DFT results

r2SCAN with HSE06's shift gives amorphous As27Ge25Se30Te18 (remark: a learned potential made the glass; this method failed a lab check: Tauc gap, between like materials) a calculated Tauc optical gap of 0.961 eV.
r2SCAN with HSE06's shift predicts that amorphous Hf51Zr29Y12Ti8 oxide (remark: a learned potential made the glass) has a calculated Tauc optical gap of 4.53 eV and an index of refraction at 633 nm of 2.126.
r2SCAN with HSE06's shift predicts that aluminum hafnium tantalum niobium oxide glass (Hf/(Al+Hf+Ta+Nb) = 0.26, Ta/(Al+Hf+Ta+Nb) = 0.24, Nb/(Al+Hf+Ta+Nb) = 0.23) (remark: a learned potential made the glass) has a calculated Tauc optical gap of 4.45 eV and an index of refraction at 633 nm of 1.975.
r2SCAN with HSE06's shift predicts that amorphous Si56Ca32Y12 oxide (remark: a learned potential made the glass) has a calculated Tauc optical gap of 6.42 eV and an index of refraction at 633 nm of 1.658.
r2SCAN with HSE06's shift predicts that amorphous Zr41Si28Hf23La8 oxide (remark: a learned potential made the glass) has a calculated Tauc optical gap of 5.50 eV and an index of refraction at 633 nm of 1.980.
r2SCAN with HSE06's shift predicts that Te-Ge-Se glass (36 at.% Ge and 22 at.% Se, balance Te) (remark: a learned potential made the glass; this method failed a lab check: Tauc gap, between like materials) has a calculated Tauc optical gap of 0.770 eV.
r2SCAN with HSE06's shift gives Al-doped La₂O₃ glass (10 cation % Al) (remark: a learned potential made the glass) a calculated Tauc optical gap of 5.02 eV and an index of refraction at 633 nm of 2.049.
r2SCAN with HSE06's shift predicts that amorphous Ta94Ti6 oxide (remark: a learned potential made the glass) has a calculated Tauc optical gap of 4.58 eV and an index of refraction at 633 nm of 2.121.
r2SCAN with HSE06's shift gives silicon magnesium barium oxide glass (Mg/(Si+Mg+Ba) = 0.32, Ba/(Si+Mg+Ba) = 0.12) (remark: a learned potential made the glass) a calculated Tauc optical gap of 6.23 eV and an index of refraction at 633 nm of 1.594.
r2SCAN with HSE06's shift gives amorphous Ge23Sb18Se41Te18 (remark: a learned potential made the glass; this method failed a lab check: Tauc gap, between like materials) a calculated Tauc optical gap of 1.08 eV.
r2SCAN with HSE06's shift predicts that Sb-Te-Se-Ge glass (31 at.% Te, 18 at.% Se and 5 at.% Ge, balance Sb) (remark: a learned potential made the glass; this method failed a lab check: Tauc gap, between like materials) has a calculated Tauc optical gap of 0.563 eV.
r2SCAN with HSE06's shift gives Te-Ge-Se glass (34 at.% Ge and 17 at.% Se, balance Te) (remark: a learned potential made the glass; this method failed a lab check: Tauc gap, between like materials) a calculated Tauc optical gap of 0.660 eV.